Task: estimate the HSE06 on r²SCAN geometries result for a Zn atom (bonded to 4 O at 1.91 to 2.17 Å) in amorphous gallium-zinc oxide (1:5 Ga:Zn) (defect-free, quenched sample 7) (remark: such values missed their lab check; a learned potential made the glass).
Answer: ⁶⁷Zn quadrupole coupling C_Q (eQV_zz/h) 28.9 MHz

Q: What does LAK on r²SCAN geometries give for a Zn atom (bonded to 5 O; 3.70 Å from the defect) at interstitial H (charge -1; as H on metal; nearest metals Zn at 1.6 Å, In at 2.2 Å, Zn at 2.6 Å, Ga at 2.7 Å and Ga at 3.1 Å) in amorphous In-Ga-Zn oxide (In:Ga:Zn = 1:3:6) (remark: such values missed their lab check; a learned potential made the glass; usually not the lowest form at this charge; includes a lasting rearrangement of the glass)?
A: The ⁶⁷Zn quadrupole coupling C_Q (eQV_zz/h) is 13.1 MHz.

Q: What does HSE06 on r²SCAN geometries give for a Zn atom (bonded to 4 O; 3.84 Å from the defect) at an O vacancy holding one H (charge -1; as H on metal; the missing O was bonded to 3 In and 1 Zn; nearest metals In at 2.0 Å, In at 2.1 Å, Zn at 2.4 Å, Zn at 3.2 Å and Zn at 3.2 Å) in amorphous 2:1:3 indium-gallium-zinc oxide (remark: such values missed their lab check; a learned potential made the glass; it may ionize in a larger cell; metals trap two of the electrons, and in HSE06 such forms are almost never as stable as charge +1; includes a lasting rearrangement of the glass)?
A: The ⁶⁷Zn quadrupole coupling C_Q (eQV_zz/h) is 22.3 MHz.

Q: What does HSE06 on r²SCAN geometries give for a Zn atom (bonded to 5 O; 3.56 Å from the defect) at interstitial H (charge -1; as H on metal; nearest metals Zn at 1.6 Å, Zn at 1.9 Å, In at 2.2 Å, Zn at 3.0 Å and In at 3.4 Å) in amorphous In-Zn oxide (In:Zn = 1:2) (remark: such values missed their lab check; a learned potential made the glass; usually not the lowest form at this charge)?
A: The ⁶⁷Zn quadrupole coupling C_Q (eQV_zz/h) is -10.9 MHz.

Q: What does LAK on r²SCAN geometries give for a Zn atom (bonded to 4 O; to 5 O without the defect; 2.35 Å from the defect) at an O vacancy with one H 2.6 Å away (charge +1; as H on metal; the missing O was bonded to 1 In and 3 Zn; the metals nearest to the vacant site are Zn at 2.4 Å, Zn at 2.6 Å, Zn at 2.7 Å, In at 2.9 Å and Zn at 3.1 Å) in amorphous indium-zinc oxide (1:5 In:Zn) (remark: such values missed their lab check; a learned potential made the glass; includes a lasting rearrangement of the glass; the sign means little, as η is near 1)?
A: The ⁶⁷Zn quadrupole coupling C_Q (eQV_zz/h) is 19.1 MHz.

Q: What does LAK on r²SCAN geometries give for a Zn atom (bonded to 4 O; 3.18 Å from the defect) at interstitial H (charge +1; as a hydroxyl; nearest metals Ga at 2.4 Å, Zn at 2.6 Å, Zn at 2.9 Å, Ga at 3.2 Å and Zn at 3.2 Å) in amorphous Ga-Zn oxide (Ga:Zn = 1:1) (remark: such values missed their lab check; a learned potential made the glass; includes a lasting rearrangement of the glass)?
A: The ⁶⁷Zn quadrupole coupling C_Q (eQV_zz/h) is 41.7 MHz.

Task: estimate the HSE06 on r²SCAN geometries result for a Zn atom (bonded to 4 O; 2.57 Å from the defect) at interstitial H (charge -1; as a hydroxyl; nearest metals Zn at 2.3 Å, Zn at 2.4 Å, Zn at 2.6 Å, Zn at 2.7 Å and Ga at 3.0 Å) in amorphous gallium-zinc oxide (1:2 Ga:Zn) (remark: such values missed their lab check; a learned potential made the glass; metals trap two of the electrons, and in HSE06 such forms are almost never as stable as charge +1; includes a lasting rearrangement of the glass; the sign means little, as η is near 1).
Answer: ⁶⁷Zn quadrupole coupling C_Q (eQV_zz/h) -31.5 MHz

Task: estimate the LAK on r²SCAN geometries result for a Zn atom (bonded to 4 O; 3.34 Å from the defect) at an O vacancy with two H 3.4 and 5.8 Å away (charge +2; as one H on metal and a hydroxyl; the missing O was bonded to 2 Ga and 1 Zn; the metals nearest to the vacant site are Ga at 1.7 Å, Ga at 2.0 Å, Zn at 2.2 Å, Ga at 3.3 Å and Zn at 3.4 Å) in amorphous gallium-zinc oxide (2:1 Ga:Zn) (remark: such values missed their lab check; a learned potential made the glass; includes a lasting rearrangement of the glass).
Answer: ⁶⁷Zn quadrupole coupling C_Q (eQV_zz/h) -13.8 MHz